Computed values

compound, case, functional, remark, E_VBM(K) − E_vac (top side) [eV], fraction of the VBM state localized on layer 1 from the bottom [%], fraction of the VBM state localized on layer 2 from the bottom [%], E_CBM at K w.r.t. the vacuum above the top surface [eV], CBM weight on layer 1 from the bottom [%], CBM weight on layer 2 from the bottom [%]
parallel bilayer of H-WTe2 on GaS in AbbA BcB stacking, "stacking order: bottom → top, anions: uppercase, in-plane lattices: strained to match", rev-vdW-DF2 with spin-orbit coupling, not checked against measurements, -4.666, 0.00, 100, -3.965, 0.00, 100